DFT results

Task: estimate the LAK on r2SCAN geometries result for an O atom (bonded to 1 In, 2 Ga and 1 Zn at 1.84 to 2.18 Å) in amorphous indium gallium zinc oxide with an atomic ratio of In:Ga:Zn = 2:1:3 (quenched sample no. 2, free of defects) (remark: such values missed their lab check; a learned potential made the glass).
Answer: electric quadrupole coupling constant C_Q of the O-17 nucleus 2.37 MHz

Task: estimate the LAK on r2SCAN geometries result for R3m InGaZnO4 with 11.1% of the Ga atoms replaced by Ta (1.4×10²¹ cm⁻³) (layered Ga/Zn ordering, periodically repeated neutral impurities, r2SCAN lattice of the pure host crystal, spin-orbit coupling not included) (remark: not checked against measurements).
Answer: ΔE_V on doping (host-core aligned) -0.108 eV, Bloch spectral weight of the VB edge 91 %, VBM weight on Ta 0.2 %, change in CBM energy due to doping, with the host atom cores as reference -0.010 eV, band-unfolding weight of the CBM state 99 % and Ta-projected weight of the conduction-band edge 1.2 %

Q: What does HSE06 + Boltzmann transport with a constant mean free path give for rubidium hexabromoantimonate(IV) (Rb2SbBr6) (space group Fm-3m) (DFT-r2SCAN optimised crystal structure) (remark: the same calculation in r2SCAN missed its lab check; without dispersion, so weakly bound layers or chains may lie too far apart)?
A: The low-field Hall coefficient R_0 at T = 295 K is -5.70 ×10⁻¹⁰ m³/C.

Q: What does r2SCAN+rVV10 give for Al3Co surface alloy on Al(111), confined to the top layer (remark: the slab's magnetism may be an artefact; the clean slab's structure differs between functionals; the added element's arrangement is assumed)?
A: The vacuum work function is 4.07 eV.

Task: estimate the r2SCAN meta-GGA result for vacancy-assisted Mg migration in titanium trialuminide (TiAl3) (space group I4/mmm) (occupying the Al lattice site, associated with a missing Al atom) (remark: not checked against measurements; the host rearranges differently round the pair and the lone vacancy).
Answer: binding energy of the solute–vacancy pair (positive values mean binding) 0.42 eV

Q: What does optB88-vdW//rev-vdW-DF2 give for the reaction Al(N(CH3)2)2(Cp)* → Al(N(CH3)2)2* + (Cp)* on Al-terminated RuAl(100) (remark: this method puts whole depositions too far uphill)?
A: The ΔE_rxn (species adsorbed separately) is 0.16 eV.

Task: estimate the r2SCAN+rVV10 result for Lu-doped wurtzite GaN with Lu on 41.7% of cation sites (unstressed, disorder represented by a single Ga28Lu20N48 quasirandom cell) (remark: not checked against measurements).
Answer: electromechanical coupling factor kt² 13.4 %

Q: What does RPBE//r2SCAN+rVV10 give for the etch step (*Ge)(*GeF)(*Si)SiF + F(g) → (*Ge)(*Si)SiF2 + *GeF• (F• breaking the Si-Ge dimer bond, from the Si side) on Si0.5Ge0.5(100)-(2×1), with one F on each dimer atom (reactant-state bonds at one Si centre: r(Si–F) = 1.59 Å, r(Si–Si) = 2.36 Å, r(Si–Ge) = 2.39/2.47 Å, cell area = 1.22 nm²) (remark: not checked against measurements; one random arrangement of the alloy)?
A: The reaction energy relative to the separated reactants is -4.01 eV.